First-principles data

With v2-sregTM, we obtain for Nb2WCN2(11-20) (P-6m2, no. 187) (8.8 Å thick layer) a DOS near E_F (about ±0.2 eV) of 0.445 states/eV per atom. Calculations on bcc tantalum(001) (8.2 Å thick layer) with r2SCAN+SOC yield a DOS near E_F (about ±0.2 eV) of 0.806 states/eV per atom. Calculations on Rb2RuCl5Br (I4mm) with hybrid DFT (HSE06) (remark: doubtful: the run may have ended in a false, metastable or unconverged electronic or spin state) yield a calculated bandgap energy of 0.0 eV. Calculations on a neutral Ru vacancy in V3RuRh4 (Amm2) (32-atom cell, from the pure elements) with DFT-PBEsol yield an E_form of 2.4 eV. With DFT (r2SCAN), we obtain for Mn2Fe5(010) (P-1, no. 2) (10.6 Å thick layer) a net magnetization of 3.1 μ_B/atom. With DFT (LDA), we obtain for PdPt3Si4 (Pm) (remark: doubtful: it includes the strain energy of another functional's geometry) a formation enthalpy of -0.7 eV per atom. With DFT (r2SCAN), we obtain for manganese at the iron position (next to 4 Co, 4 Fe and 4 Ni) in Fe5CoPd2Ni2 (P4/mmm, no. 123) (20% Mn substitution) a DOS near E_F (about ±0.4 eV) of 0.633 states/eV per atom, a spin polarization around the Fermi energy of -59.70 %, a net μ_spin per cell of 20.14 μ_B and a largest atomic spin magnetic moment of 3.599 μ_B. With HSE12s, we obtain for Nb10Ge7(11-20) (P-31m, no. 162) (7.8 Å thick layer) (remark: doubtful: it includes the strain energy of another functional's geometry) a surface energy of 2.3 J m-2. With DFT (r2SCAN), we obtain for the (010) surface of Ag3Cd2BiO6 (C2/m) (15.2 Å film) an EA of 5.0 eV. Calculations on silicon at the nitrogen position (site 2 of 2) in B5N4P (Imm2, no. 44) (site fraction 1/20) with DFT (r2SCAN) yield a unit-cell parameter a of 2.696 Å, a b-axis lattice constant of 13.70 Å, a c lattice constant of 3.894 Å, a ⟨d⟩ from the doped site to its 4 NNs of 1.858 Å and a relative change in mean atomic volume of 3.416 %. Calculations on Cu2SnP2 (P-3m1, no. 164) with DFT (r2SCAN) yield a DOS near E_F (about ±0.2 eV) of 0.412 states/eV per atom. Calculations on bismuth at the antimony position in AuInSb (F-43m, no. 216) (site fraction 1/8) with rev-vdW-DF2 yield a DOS near E_F (about ±0.4 eV) of 0.542 states/eV per atom.